DFT results

r²SCAN predicts that monoclinic CsRb₂Bi₃Te₂SSe₃ (Cm) has a maximum zone-centre vibrational frequency of the computational cell of 211.9 cm-1 and a mixing energy relative to Cs₃Bi₃Te₂SSe₃ and Rb₃Bi₃Te₂SSe₃ in the Cm structure of 2.381 meV/atom. optB86b-vdW predicts that TiTa2Nb3 (P4/mmm) (+3% uniaxial strain along [110], other dimensions held) has a computed bandgap of 0.00 eV. DD-r2SCANH+SOC gives rhombohedral CsSnF₃ (cesium tin fluoride) (R3c) a computed min. direct gap of 6.786 eV. HSE06+D3(BJ) gives monoclinic Pt₂S₂SeTe (Pm) (+0.75% shear strain between [010] and [100]) a density of states within about 0.2 eV of the Fermi energy of 0.115 states/eV per atom, an E_strain of 0.236 meV/atom and a shear stress σs of 0.508 GPa.